Formula	Symmetry	System	Functional	Result
monoclinic HfO$_2$	P2$_1$/c	copper interstitial ($\mathrm{Cu_{i}}$), net magnetization 0 μB (q = +3), 1 μB (q = +2)	HISS	mass-weighted displacement ΔQ between charge states +3 and +2 1.97 amu^½ Å; max. atomic displacement, +3/+2 0.11 Å
alpha-Al$_2$O$_3$	R$\bar{3}$c	osmium atom occupying an aluminum lattice site ($\mathrm{Os_{Al}}$), net magnetization 3 μB (q = +2), 2 μB (q = +1)	r2SCAN	mass-weighted displacement ΔQ between charge states +2 and +1 0.94 amu^½ Å; max. atomic displacement, +2/+1 0.08 Å